Calculated properties

* Te₃SeO₈ [P1̄], neutral O vacancy (V_O), 2i site at (0.32, 0.36, 0.07), O-rich conditions: r2SCAN+rVV10 unrelaxed formation energy 2.71 eV, change of net moment 0.0 μB
* (103)-oriented Ti₂Ag surface [I4/mmm], outermost layer Ti₂Ag, subsurface Ti₂Ag: r2SCAN meta-GGA work function 4.24 eV
* mullite-type Al₅O₆(BO₃), (110) slab, outermost layer O (out of AlO₂), subsurface AlO (out of AlO₂) and Al, from the bulk band edges: HSE06 hybrid DFT ionization potential 9.19 eV
* (110)-oriented Al₂MoO₆ surface [P4₂/mnm], outermost layer O (out of 3 O), subsurface 2 O (out of 3 O) and Al₄Mo₂O₆: r2SCAN meta-GGA filled surface states above valence top 0.27 eV, tensile surface stress averaged over directions 1.3 N/m
* Zn3BeS4 [P-43m], (310) surface, ending in Zn (out of Zn2S2) over S, Zn2S (out of Zn2S2), S, Be (out of ZnBe) and S, from the bulk band edges: HSE06 hybrid DFT ionization potential 6.10 eV
* Ba2YInSe5 [Cmc21], (100) surface, ending in Ba2YInSe5 over Ba2YInSe5: r2SCAN+rVV10 outer atoms move out from slab middle (In) -0.33 Å, outer atoms move out from slab middle (Y) -0.46 Å, outer atoms move out from slab middle (Ba) -0.14 Å
* (011)-oriented beta-silicon triboride surface, outermost layer 2 B, subsurface SiB₃: r2SCAN meta-GGA outer atoms move out from slab middle (B) -0.07 Å
* LaGa2 [P6/mmm], (10-11) surface, ending in Ga over La: r2SCAN meta-GGA outer atoms move out from slab middle (Ga) -0.20 Å
* Cd4SeS3 [Pmn21], interstitial Se: r2SCAN+rVV10 with HSE06 band edges transition level above valence band (+2/+1) 0.26 eV, transition level below conduction band (+2/+1) 1.78 eV, transition level above valence band (+1/0) 0.61 eV, transition level below conduction band (+1/0) 1.43 eV
* monoclinic zirconia, F dopant on an O site neighboring a F interstitial defect (F_O–Fᵢ): r2SCAN meta-GGA (remark: F_O–F_i can rearrange into a lower defect; F_i can rearrange into a lower defect) binding energy (positive if they attract) (F_O(+1) + F_i(-1) → F_O–F_i(0)) 0.68 eV
* zircon (ZrSiO₄), La dopant on a Zr site neighboring a N dopant on an O site (La_Zr–N_O): HSE06 hybrid DFT (remark: La_Zr–N_O(+5) may not be converged; the host may rearrange around La_Zr–N_O(+5); N_O(+5) can rearrange into a lower defect; N_O(+5) may not be converged; the host may rearrange around N_O(+5)) binding energy (positive if they attract) (La_Zr(0) + N_O(+5) → La_Zr–N_O(+5)) 1.00 eV
* Cu2HfTe2S [C2/m], N on Te's site, site 4i at 0.07 0 0.79: r2SCAN with HSE06 band edges transition level above valence band (0/-1) 0.02 eV, transition level below conduction band (0/-1) 0.38 eV
* Ag₂HgSnTe₃S [Cm], F dopant on a Te site (F_Te), 2a site at x = 0.64, y = 0, z = 0.19, growth conditions giving the lowest defect formation energy: r2SCAN+rVV10 with HSE06 band edges formation energy with Fermi level in mid gap 1.20 eV
* MgZrN2 [I41/amd], Al on Mg's site, in the growth that favours it most: r2SCAN with HSE06 band edges formation energy with Fermi level in mid gap 0.24 eV
* cubic indium oxide, Al dopant on an In site neighboring a Mg dopant on an In site (Al_In–Mg_In): HSE06 hybrid DFT (remark: the host may rearrange around Al_In–Mg_In(+1)) binding energy (positive if they attract) (Al_In(+1) + Mg_In(0) → Al_In–Mg_In(+1)) 0.19 eV
* ordered Hg₀.₅Zn₀.₅Te [P4̄m2], Te vacancy (V_Te): r2SCAN+rVV10 with HSE06 band edges (remark: further charges may be stable) transition level above valence band (+2/0) 0.17 eV, transition level below conduction band (+2/0) 0.80 eV